Computed values

| formula | case | method | remark | result |
|---|---|---|---|---|
| [CaF(OH)(H2O)5]⁰(aq) | capped trigonal prismatic, singlet | ωB97M-V/SMD//B3LYP-D4 with 12 explicit outer waters | - | combined IAO charge of all outer-sphere H2O molecules -0.12 e |
| methylated amorphous SiO2 with 2.8 × 10¹⁴ Si-CH3/cm² and 1.4 × 10¹⁴ OH/cm² (SiOCH model) | reaction [C4H7O2]* + Ru(tmm)(CO)3 → [C4H7O2]Ru(tmm)(CO)2* + CO (Ru(tmm)(CO)3 = tricarbonyl(trimethylenemethane)ruthenium) at a full inhibitor layer of butanoic acid (bound by nPrCOOH + OH* → C4H7O2* + H2O; 0.7 per nm²), 1.45 nm² cell, gas at 10 Pa | transition-state theory on r²SCAN+rVV10 | not checked against measurements; an unconfirmed saddle; one patch of a glass that a learned potential made; the slab may have a lower form; with estimated vibrations | log10 A (s⁻¹), reaction from the adsorbed state, 250 °C 13.1; log10 of the rate constant from the adsorbed state in s⁻¹ at 250 °C -5.8 |
| the gas-phase reaction La(NMe2)3 + NH3 → La(NH2)(NMe2)2 + HNMe2 | - | PBE0-D3(BJ) | - | absolute wavenumber of the transition state's imaginary normal mode 1218 cm^-1; breaking N-H bond length in the transition state 1.278 Å; breaking La-N bond length in the transition state 2.507 Å; RTS(N-H) for bond formation 1.350 Å; RTS(La-N) for bond formation 2.550 Å |
| wz-AlN:Be,Ti with 25% Be and 25% Ti as percentages of all cation sites | stress-free, one quasi-random Al24Be12Ti12N48 cell | r²SCAN | functionals disagree widely | static relative permittivity εr normal to c at constant strain 11.45; static relative permittivity εr along c at constant strain 19.42 |
| monoclinic Ga2O3 | Ga-site Cr (Cr_Ga), charge +2, spin 1/2, on the Ga site with 4 O at a mean 1.84 Å, about Cs symmetry, nucleus: Ga with 6 O at 1.90 to 2.14 Å, 3.33 Å from the atom with the most spin | HSE | the isotropic part lacks core polarization | gallium-69 hyperfine parameter along the principal axis of weakest coupling 10.2 MHz; middle principal value of A(⁶⁹Ga) by magnitude 10.5 MHz; principal value of A(⁶⁹Ga) with the greatest magnitude 13.5 MHz |
| the gas-phase dissociation TeF4 → TeF3 + F | - | B2GP-PLYP-D3(BJ)//ωB97X-D3(BJ) | not checked against measurements | bond dissociation energy at 0 K 4.30 eV |
| shorted BaTiO3-based FeCAP (P4mm phase, (001) orientation) with Rh(001) electrodes | 16 cation planes thick, ending in TiO2 below and BaO above, fcc Rh strained to fit the film, abrupt single-domain model, polarized toward the top interface, planes counted from the interface that the polarization points away from | r²SCAN+rVV10 | not checked against measurements | local density of states at the Fermi energy in cation plane 13 0.00058 per eV per cation; local density of states at the Fermi energy in cation plane 14 0.00013 per eV per cation; local density of states at the Fermi energy in cation plane 15 0.011 per eV per cation; local density of states at the Fermi energy in cation plane 16 0.017 per eV per cation |
| hydroxylated (10-10) surface of wurtzite ZnO (3.0 terminal OH/nm², 3.0 bridging OH/nm², 3.0 H2O/nm²) | band of the O-H stretch of hydrogen-bonded OH bonded to three Zn (4 modes per cell), 1.3 nm² cell | rev-vdW-DF2 | not checked against measurements | absolute IR intensity A per cell (E-field perpendicular to the surface) 370 km/mol |
| 4-cation-layer rutile (P42/mnm) TiO2(110) slab in vacuum | 2×1 cell, with 4 HF taken up on each face per 38 Å² cell | one-shot HSE06 on r²SCAN+rVV10 orbitals and geometries | not checked against measurements | surface formation energy (mean of both faces, relative to the crystal and free HF at 0 K) -0.88 J/m2; binding energy per adsorbed HF relative to the pristine film (negative for favorable binding) -0.800 eV |
| unimolecular decomposition of RhOBr2(g) to RhBr2(g) and O(g) | - | CCSD(T)//ωB97X-D3(BJ) | not checked against measurements; some of this molecule's thresholds have a large triples correction | bond dissociation energy at 0 K 3.80 eV |
| Mo(CH2CHCH2)Cp(CO)2 adsorbed on Mo(110) precovered with 4.6 H per nm² | 1.75 nm² cell | r²SCAN+rVV10//rev-vdW-DF2 | the same calculation in rev-vdW-DF2 missed its lab check on clean surfaces; a bond is so stretched that an adsorbate may be little more than its pieces; an adsorbed state may be short-lived; it may split as it lands | adsorption energy penalty vs. the clean surface (positive = weaker binding) 0.00 eV |
| Zn-doped Σ9 (221)[1-10] symmetric tilt grain boundary of fcc Cu | one solute atom per 0.77 nm² | r²SCAN | not checked against measurements | solute segregation energy at the as-cleaved fracture surface, no redistribution to more stable sites, relative to a substitutional site in bulk Cu (negative means attraction to the surface) -0.24 eV |